DFT results

According to r²SCAN, the (311) facet of orthorhombic ScPd7 (Cmmm, no. 65) has an E_surf of 1.77 J/m2.

According to r²SCAN, the (101) facet of orthorhombic HfCuSi (Pnma, no. 62) has an E_vac − E_F of 4.58 eV.

At the r²SCAN level, monoclinic La4Cu2Te3 (C2/m, no. 12) shows a mass per unit volume of 6.57 g cm⁻³, a decomposition energy (negative if stable) of 14 meV/atom, a cohesive energy of the solid of 4.64 eV atom⁻¹ and a total DOS at the Fermi energy of 0.56 per eV per atom.

At the r²SCAN level, orthorhombic ZnBeSe2 (Pca2_1, no. 29) shows a shear modulus of 40 GPa and an elastic modulus (E) of 102 GPa.

According to the study of a defect (r²SCAN+rVV10, against HSE06's band edges), the H(i) defect in monoclinic B14As3P11 (C2, no. 5) has a formation energy of the defect with the Fermi level at mid-gap, under growth conditions that favour it of 3.06 eV.

At the r²SCAN level, the neutral V(Hg) defect in cubic Y4AgHg3 (Im-3m, no. 229) (μ_Hg at the Hg-rich limit) shows a defect formation energy of 1.86 eV.

According to r²SCAN+rVV10, hexagonal Lu2ZnSe4 (P6_3mc, no. 186) has a shear modulus of 29 GPa and an elastic modulus (E) of 75 GPa.

According to r²SCAN, Ca2V2O7 (P-1) has a shear modulus of 42 GPa and an elastic modulus (E) of 106 GPa.

At the r²SCAN level, BaLaZr3Os2SnS (P4/nmm) (remark: the magnetic order is undecided) shows a magnetic moment per atom of 0.10 μB/atom.

At the r²SCAN level, the (10-11) facet of rhombohedral CuTiSe2 (R3m, no. 160) shows an E_surf of 0.48 J/m2.

At the r²SCAN+rVV10 level, the (001) surface of Th2GeSe (I41/amd) shows an E_vac − E_F of 3.22 eV.

According to r²SCAN+rVV10, the (1-30) facet of triclinic Pb6Y2HfSn2Te13 (P-1, no. 2) has an E_surf of 0.35 J/m2.

At the r²SCAN level, the (101) surface of ZrCuGe (Pnma) shows an E_vac − E_F of 4.45 eV.

According to HSE, monoclinic K2Ag8MnAl5F28 (P2/m, no. 10) has a theoretical lowest direct bandgap of 3.28 eV and a theoretical band gap with SOC of 3.22 eV.

At the r²SCAN level, the (103) facet of tetragonal AlIr2O6 (P4_2/mnm, no. 136) shows an E_surf of 2.04 J/m2.

According to r²SCAN, TaRh6Zn5 (Cmmm) has a ΔE_f of -0.58 eV atom⁻¹.

According to GW (G0W0@r²SCAN), monoclinic CdGeAs2N4 (P2_1, no. 4) (start: r²SCAN) has a theoretical energy gap of 3.34 eV.

According to r²SCAN, orthorhombic Ca2Rh2In (Immm, no. 71) has a ΔE_f of -0.58 eV atom⁻¹.

At the r²SCAN+rVV10 level, Hg3ZnTe4 (I-42m) shows a shear modulus of 16 GPa and an elastic modulus (E) of 42 GPa.

According to r²SCAN+rVV10, tetragonal Ba5Hg3O (P4/mmm, no. 123) has a mass per unit volume of 7.07 g cm⁻³, a decomposition energy (negative if stable) of 26 meV/atom, a cohesive energy of the solid of 2.82 eV atom⁻¹ and a total DOS at the Fermi energy of 0.59 per eV per atom.

According to r²SCAN, monoclinic La6Ce3N10 (C2/m, no. 12) has a magnetic moment per atom of 0.00 μB/atom.

According to r²SCAN+D4, triclinic NbTeSeI2 (P-1, no. 2) has a magnetic moment per atom of 0.00 μB/atom.

According to the study of a defect (r²SCAN+rVV10, against HSE06's band edges), the H(i) defect in tetragonal AgIn3As2S2 (P-4m2, no. 115) has a formation energy of the defect with the Fermi level at mid-gap, under growth conditions that favour it of 0.90 eV.

At the r²SCAN+rVV10 level, orthorhombic Na2SiAs2 (Ibam, no. 72) shows a ΔE_f of -0.47 eV atom⁻¹.